formula, symmetry, functional, result
CrTiSbO6, P42nm, r2SCAN+U, quadrupole coupling size (Ti) 12.7 MHz; highest NQR line (Ti) 2.42 MHz; field gradient Vzz (Sb) -5.23 ×10²¹ V/m²; field gradient's asymmetry (Sb) 0.32; quadrupole coupling size (Sb) 68.7 MHz; highest NQR line (Sb) 20.2 MHz
K2NbBr4F2, C2/m, r2SCAN+rVV10, quadrupole coupling size (Nb) 50.3 MHz; highest NQR line (Nb) 8.37 MHz; field gradient Vzz (F) 1.16 ×10²¹ V/m²; field gradient's asymmetry (F) 0.35